Simulation summary

## La2PtPdP2 (space group P-6m2), +1% biaxial strain in the (0001) plane
PET-OMat-S (machine-learned potential) results
wavenumber of the lowest-lying optical phonon at the Brillouin zone centre (negative if imaginary): 66.57 cm-1